Computed values

| compound | symmetry | method | result |
|---|---|---|---|
| trigonal K<sub>2</sub>RbBr<sub>3</sub> | P-3m1, trigonal | r²SCAN+rVV10 | nearest neighbours (K–Br) 3.28 Å; nearest neighbours (Rb–Br) 3.40 Å |
| TaNiPt$_6$ | Fmmm | DFT-r2SCAN | nearest neighbours (Pt–Pt) 2.70 Å; nearest neighbours (Ni–Pt) 2.74 Å; nearest neighbours (Ta–Pt) 2.74 Å |
| Ta6WRu5 | Immm | DFT-r2SCAN | nearest neighbours (Ta–Ru) 2.68 Å; nearest neighbours (Ta–W) 2.72 Å |
| ScRuGa | P$\bar{6}$2m | DFT-r2SCAN | nearest neighbours (Ru–Ga) 2.60 Å; nearest neighbours (Sc–Ru) 2.78 Å |
| Ta$_2$V$_4$Co$_3$C$_3$ | C2/c | DFT-r2SCAN | nearest neighbours (V–C) 1.97 Å; nearest neighbours (Ta–C) 2.21 Å; nearest neighbours (V–Co) 2.49 Å |
| gamma-Ni | - | DFT-r2SCAN | nearest neighbours (Ni–Ni) 2.46 Å |
| CaYMo$_2$O$_6$ | Pm | r²SCAN+U | nearest neighbours (Mo–O) 2.00 Å; nearest neighbours (Y–O) 2.21 Å; nearest neighbours (Ca–O) 2.26 Å |
| CaCu$_2$Si$_8$O$_{20}$ | P$\bar{4}$2$_1$c | DFT-r2SCAN | nearest neighbours (Si–O) 1.60 Å; nearest neighbours (Cu–O) 1.79 Å; nearest neighbours (Ca–O) 2.41 Å |
| MgInF6 | Fm-3m | DFT-r2SCAN | nearest neighbours (Mg–F) 1.96 Å; nearest neighbours (In–F) 2.07 Å |
| Ta$_4$NiB | P4/mcc | DFT-r2SCAN | nearest neighbours (B–B) 2.43 Å; nearest neighbours (Ni–Ni) 2.43 Å; nearest neighbours (Ta–B) 2.47 Å |
| ordered Ta$_{1.5}$Nb$_{1.5}$Ir | Pmm2 | DFT-r2SCAN | nearest neighbours (Nb–Nb) 2.56 Å; nearest neighbours (Ta–Nb) 2.57 Å; nearest neighbours (Ta–Ta) 2.58 Å; nearest neighbours (Ta–Ir) 2.86 Å; nearest neighbours (Nb–Ir) 2.87 Å |
| CuAu$_5$Ge | C2/c | DFT-r2SCAN | nearest neighbours (Cu–Ge) 2.47 Å; nearest neighbours (Au–Ge) 2.59 Å |
| In$_3$Ga$_8$Al$_3$ | Immm | DFT-r2SCAN | nearest neighbours (Ga–Ga) 2.62 Å; nearest neighbours (Ga–Al) 2.74 Å; nearest neighbours (In–Ga) 3.09 Å |
| Y$_2$HfIr$_4$Si$_3$ | P$\bar{4}$m2 | DFT-r2SCAN | nearest neighbours (Ir–Si) 2.39 Å; nearest neighbours (Hf–Ir) 2.60 Å; nearest neighbours (Y–Si) 3.10 Å |
| NaClF$_4$ | I$\bar{4}$m2 | DFT-r2SCAN | nearest neighbours (Cl–F) 1.82 Å; nearest neighbours (Na–F) 2.45 Å |
| La$_2$In$_3$Si | Pmm2 | DFT-r2SCAN | nearest neighbours (In–Si) 2.59 Å; nearest neighbours (In–In) 2.71 Å; nearest neighbours (La–In) 3.36 Å; nearest neighbours (La–Si) 3.37 Å |